Simulation summary

r2SCAN gives an O atom (bonded to 2 In, 1 Ga and 1 Zn; 2.92 Å from the defect) at an O vacancy holding one H (charge +1; as H on metal; the missing O was bonded to 3 In and 1 Ga; nearest metals In at 2.2 Å, Ga at 2.3 Å, In at 2.3 Å, In at 2.7 Å and Ga at 3.6 Å) in amorphous InGaZnO4 (remark: not checked against measurements; a learned potential made the glass; without the cell's charged background, about 0.2 eV higher per unit of positive charge; with the core hole its sign may differ) an initial-state O 1s binding-energy shift (relative to its element's mean in the defect-free film) of 0.22 eV and an initial-state O 1s binding-energy shift (relative to the same atom without the defect) of 0.01 eV.